| formula | space group | system | method | remark | result |
|---|---|---|---|---|---|
| Ag2Pd5Zr | I4/mmm, tetragonal | neutral H(i) defect, 32-atom cell | r2SCAN | - | greatest distance moved by any host atom 0.070 angstrom |
| Au4GeMg2S6Se2Si | Cm, monoclinic | - | WC | - | hole effective mass (harmonic mean over directions) 0.481 m₀ |
| Pt3Al | P4/mbm | - | HSE12s | - | DOS within ~0.4 eV of EF 0.413 states/eV per atom |
| Cs3O4Ta | I-42m, tetragonal | - | MACE-MPA-0 (machine-learned potential) | - | GH 6.32 GPa; Young's modulus (Voigt–Reuss–Hill average) 17.48 GPa; single-crystal elastic constant C11 31.66 GPa; single-crystal elastic constant C12 19.13 GPa; single-crystal elastic constant C13 22.51 GPa; single-crystal elastic constant C33 36.37 GPa |
| Bi2SSe2 | - | nanosheet | WC | doubtful | electron affinity 5.31 eV |
| As5Ga7Sb2 | Cm, monoclinic | neutral As(Ga) defect (site 2 of 7), 42-atom cell | r2SCAN | - | mean radial shift ⟨Δr⟩ of the defect's first neighbours (negative if inward) 0.126 angstrom; greatest distance moved by any host atom 0.154 angstrom |
| CuGa2LaMg | I-4m2, tetragonal | (1 0 0) surface plane, 6.4 Å film | r2SCAN | - | average nearest-neighbor distance ⟨dNN⟩ 2.652 angstrom; z_max − z_min of the slab's atomic positions 4.575 angstrom; shortest interatomic contact 2.470 angstrom |
| Ba3Fe2O9Sn | P-3m1, trigonal | - | MACE-MPA-0 (machine-learned potential) | - | atomic volume 13.7 Å³ per atom |
| Al2Ga3Sr3 | P21/m, monoclinic | neutral V(Sr) defect (15-fold site), 32-atom cell | HSE06 | - | DOS within ~0.4 eV of EF 0.332 states/eV per atom |
| Al5CuHf | P4/mmm, tetragonal | Mn(Cu) defect, 1 in 4 | r2SCAN | - | DOS within ~0.4 eV of EF 0.332 states/eV per atom |
| CNNbTa | P3m1, trigonal | Sb(Ta) defect (next to 6 C), 1 in 12 | HSE06 | - | DOS within ~0.4 eV of EF 0.284 states/eV per atom |
| As3BGa4Sb2 | R3m, rhombohedral | neutral H(i) defect, 40-atom cell | Hartree-Fock | doubtful | total spin magnetic moment of the cell 1 μ_B; maximum site-projected spin moment 0.261 μ_B |